Calculated properties

AgAuSc2O4 (space group P2/m), temperature: 300, carriers: holes, doping: 19 by AMSET in r2SCAN → mobility of holes at 300 K by AMSET 86 cm²/(V s), Seebeck coefficient with 10¹⁹ holes per cm³ at 300 K by AMSET 237 μV/K
ScAu2Ga (space group Cmcm, No. 63), (010)-oriented surface, slab: large by BEEF-vdW, on RPBE's structures → adsorption energy of H by BEEF-vdW -0.11 eV, adsorption energy of S by BEEF-vdW -1.31 eV, adsorption energy of H less that of S by BEEF-vdW 1.20 eV
CaSiN2 (calcium silicon nitride) (space group I-42d, No. 122) by DFT (r2SCAN) → shear modulus 84 GPa, Young's modulus 212 GPa
K7Nb8O24 (space group R3m, No. 160) by DFT (r2SCAN) → magnetic moment 0.00 μB/atom